Simulation summary

1. Cmcm YSi(111) on Fddd Ag2SO4(011), fit 2: r2SCAN+rVV10 (remark: this method failed a lab check: work of separation) W_sep 1.75 J m⁻²
2. hexagonal Zr(10-11) on rhombohedral GeTe(11-20): r2SCAN+rVV10 (remark: this method failed a lab check: work of separation) W_sep 3.36 J m⁻²
3. Tl(0001)/corundum-type Ga2O3(01−12) stack: r2SCAN+rVV10 (remark: this method failed a lab check: a work of adhesion's change between two substrates) W_sep 0.670 J m⁻², work of adhesion (capped at twice the metal surface energy) 0.668 J m⁻², angle of contact 64.9 deg
4. orthorhombic MgB4(100) on hexagonal WSe2(0001): r2SCAN+rVV10 W_sep 0.436 J m⁻², minimum distance across the interface d_min 2.96 Å
5. hexagonal Mg(10-11) on hexagonal Pt2Ge(11-21): r2SCAN+rVV10 W_sep 2.90 J m⁻², minimum distance across the interface d_min 2.60 Å, contact potential across the interface -1.37 eV
6. orthorhombic CrB(010) on α-V3S(110): r2SCAN+rVV10 W_sep 3.87 J m⁻², minimum distance across the interface d_min 2.17 Å, contact potential across the interface 0.486 eV
7. cubic PbS(100) on cubic CaTe(100): r2SCAN+rVV10 W_sep 0.437 J m⁻², minimum distance across the interface d_min 2.88 Å, interface dipole potential step ΔV -0.119 eV
8. orthorhombic PtGe(001) on TiSi2(111) (Fddd): r2SCAN+rVV10 W_sep 2.48 J m⁻², minimum distance across the interface d_min 2.31 Å, contact potential across the interface 0.155 eV
9. cubic CoSi2(111) on cubic Co2MnSi(111): r2SCAN+rVV10 W_sep 6.08 J m⁻², minimum distance across the interface d_min 2.31 Å, contact potential across the interface 1.18 eV
10. cubic BeS(110) on cubic CdS(110): r2SCAN+rVV10 W_sep 0.380 J m⁻², minimum distance across the interface d_min 2.13 Å, interface dipole potential step ΔV 0.366 eV
11. monoclinic Pb2O3(10-1) on cubic InP(110): r2SCAN+rVV10 W_sep 1.80 J m⁻², minimum distance across the interface d_min 1.56 Å, interface dipole potential step ΔV 0.418 eV
12. P63/mmc WS2(0001) on C2/m Zn2V2O7(110): r2SCAN+rVV10 W_sep 0.278 J m⁻², minimum distance across the interface d_min 3.01 Å, interface dipole potential step ΔV -0.118 eV
13. cubic BeS(110) on cubic Ge(110): r2SCAN+rVV10 W_sep 0.744 J m⁻², minimum distance across the interface d_min 2.31 Å, interface dipole potential step ΔV 0.134 eV
14. cubic GeTe(100) on rhombohedral LiRhO2(10-14): r2SCAN+rVV10 W_sep 1.42 J m⁻², minimum distance across the interface d_min 1.93 Å, interface dipole potential step ΔV 0.102 eV
15. cubic LaNi2(111) on fcc Cu(111): r2SCAN+rVV10 W_sep 2.76 J m⁻², minimum distance across the interface d_min 2.54 Å, contact potential across the interface -1.52 eV
16. bcc Nb(100) on orthorhombic Si2N2O(010), fit 4: r2SCAN+rVV10 (remark: this method failed a lab check: work of separation) W_sep 2.92 J m⁻²
17. cubic PbSe(100) on cubic CaSe(100): r2SCAN+rVV10 W_sep 0.924 J m⁻², minimum distance across the interface d_min 2.97 Å, interface dipole potential step ΔV 0.574 eV
18. tetragonal ZnSiAs2(101) on cubic BaSnO3(100): r2SCAN+rVV10 W_sep 0.926 J m⁻², minimum distance across the interface d_min 1.98 Å, interface dipole potential step ΔV 0.557 eV
19. bcc Ta(110) on tetragonal BiOBr(001): r2SCAN+rVV10 (remark: this method failed a lab check: work of separation) W_sep 0.605 J m⁻²
20. orthorhombic perovskite NaMgF3(001) on tetragonal MgF2(100): r2SCAN+rVV10 W_sep 1.19 J m⁻², minimum distance across the interface d_min 1.95 Å, interface dipole potential step ΔV -1.48 eV
21. hexagonal GaN(0001)B on antifluorite Li2O(111), fit 2: r2SCAN+rVV10 W_sep 1.82 J m⁻², minimum distance across the interface d_min 1.81 Å, interface dipole potential step ΔV 1.22 eV
22. stack of two CrBr3 monolayers: r2SCAN+rVV10 work of separation W_sep 0.206 J m⁻², interlayer shear stiffness 10.3 GPa/nm, gap between the layers' outermost nuclei 3.26 Å
23. orthorhombic YSi(111) on tetragonal TeO2(101): r2SCAN+rVV10 (remark: this method failed a lab check: work of separation) W_sep 2.15 J m⁻²
24. C49 ZrSi2(010) on tetragonal MoO2(001), fit 4: r2SCAN+rVV10 W_sep 2.74 J m⁻², minimum distance across the interface d_min 1.99 Å, contact potential across the interface -0.237 eV
25. tetragonal Sn(100) on rhombohedral MoB2(10-14), fit 2: r2SCAN+rVV10 W_sep 1.83 J m⁻², minimum distance across the interface d_min 2.41 Å, contact potential across the interface -0.716 eV
26. orthorhombic Na2S5(110) on cubic SrTiO3(100): r2SCAN+rVV10 W_sep 0.561 J m⁻², minimum distance across the interface d_min 2.32 Å, interface dipole potential step ΔV -0.683 eV
27. tetragonal AlInAs2(100) [zincblende (110)] on hexagonal K3Bi(10-10), fit 2: r2SCAN+rVV10 W_sep 0.572 J m⁻², minimum distance across the interface d_min 2.86 Å, interface dipole potential step ΔV 2.08 eV
28. orthorhombic Pd2B(110) on FeB-type ZrGe(001): r2SCAN+rVV10 W_sep 2.89 J m⁻², minimum distance across the interface d_min 2.29 Å, contact potential across the interface 0.576 eV
29. cubic Y2O3(110) on cubic GaSb(110): r2SCAN+rVV10 W_sep 0.556 J m⁻², minimum distance across the interface d_min 1.88 Å, interface dipole potential step ΔV -1.36 eV
30. hexagonal BaAgSb(10-10) on trirutile ZnSb2O6(100): r2SCAN+rVV10 W_sep 1.38 J m⁻², minimum distance across the interface d_min 2.58 Å, interface dipole potential step ΔV -2.47 eV
31. hexagonal Co(10-10) on monoclinic As2Te3(100): r2SCAN+rVV10 (remark: this method failed a lab check: work of separation) W_sep 1.92 J m⁻²
32. P63mc GaN(10-10) on Pmn21 Cu2CdSiSe4(110): r2SCAN+rVV10 W_sep 0.724 J m⁻², minimum distance across the interface d_min 1.94 Å, interface dipole potential step ΔV -0.472 eV